Calculated properties

Q: What does HSE06 give for Al,Cl-codoped polar orthorhombic Hf0.5Zr0.5O2 (Pca2₁) with Al on 6.25% of cation sites and Cl on 3.12% of anion sites (zero stress, one Hf15Zr15Al2O62Cl2 special quasirandom structure (SQS)) (remark: not checked against measurements)?
A: The calculated band gap (counting any defect levels) is 5.6 eV.

Q: What does ωB97M-V/SMD//B3LYP-D4 give for the aqueous In(OH)2(H2O)-PH2 + HF reaction (In–P cleavage, InP cluster model) (1 further explicit water, etchant at 1 mol/L, an alternative to the lowest path found, a path on which the metal first binds the new group) (remark: this method missed its lab check; the metal has fewer neighbors than in many solids, so may react far more easily than its film; the metal may hold too few waters; ωB97M-V's barriers on metals are below measured ones)?
A: The Gibbs energy barrier at 25 °C (largest rise from the reactants or any minimum reached first) is 96.9 kJ/mol.

Q: What does HISS give for Cu on Ga's site near the interface of amorphous Al2O3 on amorphous InGa3Zn2O8 (0.4 Å into the amorphous InGa3Zn2O8 from interface 1, at a site bonded to 4 O) (remark: one site in one model; includes a wider rearrangement of the stack; involves a charge at which the stack's own anions bond to each other; not converged with the cell's size; an unsure charge correction; a broken-symmetry spin state; its depth differs with its charge)?
A: The effective correlation energy U (charge +3) is -3.02 eV.

Q: What does HSE06 ΔSCF on r2SCAN+rVV10 geometries give for a surface Hf atom (bonded to 4 F and 4 O; 2.2 Å below the adsorbate-free surface's top heavy atom) beside intact adsorbed dicobalt hexacarbonyl tert-butylacetylene on fluorinated monoclinic HfO2(-111) surface (18.3 F/nm²) (θ = 0.76 nm⁻²) (remark: its lab check passed, but had no case like this; the surface is metastable, as it has a lower form; its calibration, in a metal, may not carry over; a bond of the surface opens; less sure, as electrons probably drifted into a level that the hole pulls down; less sure for a transition metal in a compound)?
A: The core-level Hf 4f7/2 binding energy (from the vacuum level of the adsorbate-free surface, calibrated to one measured line) is 24.87 eV.

Task: estimate the binary-encounter-Bethe (BEB) theory on G0W0 levels//ωB97X-D3(BJ) result for gaseous Ge(OEt)3 (name: triethoxogermanium) (remark: not checked against measurements).
Answer: electron energy at the peak of the ionization cross section 78 eV

Q: What does HSE06 give for Mg on Si's site next to S on O's site in α-quartz SiO2 in P3221 (charge +1, spin 1/2, about C1 symmetry, nucleus: Mg with 4 O at 1.84 to 2.16 Å, part of the defect, 3.45 Å from the atom with the most spin) (remark: this charge is never the stable one; the isotropic part lacks core polarization)?
A: The principal ²⁵Mg hyperfine value (smallest in size) is 0.43 MHz, the principal ²⁵Mg hyperfine value (middle in size) is 0.72 MHz and the principal ²⁵Mg hyperfine value (largest in size) is 0.84 MHz.

Q: What does r²SCAN give for a Ga atom (bonded to 4 O; to 5 O without the defect; 3.48 Å from the defect) at an O vacancy holding two H (charge +2; as one H on metal and a hydroxyl; the missing O was bonded to 2 Ga and 2 Zn; nearest metals Ga at 1.7 Å, Ga at 2.3 Å, Zn at 2.4 Å, Zn at 2.5 Å and Ga at 3.5 Å) in amorphous Ga-Zn mixed oxide with a molar Ga-to-Zn ratio of 2:1 (remark: such values missed their lab check; a learned potential made the glass)?
A: The quadrupole coupling C_Q of ⁷¹Ga is 19.2 MHz and the field-gradient asymmetry η is 0.72.

Task: estimate the HSE06 at r2SCAN's lattice result for C on P's site next to Sn on In's site in zinc-blende InP in F-43m (charge 0, C3v symmetry).
Answer: bond length C-Sn (at the defect, 64-site cell, one k-point) 2.196 Å